Ni₂Ru₃Fe₃Co₈ [Fmm2, orthorhombic] was studied in HSE12s, where its theoretical band gap equals 0.00 eV.

Within MS-B86bl, a neutral Mo-on-Hf antisite in Mo₂TiHfN₂ [Pm, monoclinic] (supercell size: 24 atoms) is found to have an electronic DOS in a window of about ±0.4 eV centered on the Fermi energy of 0.502 states/eV per atom.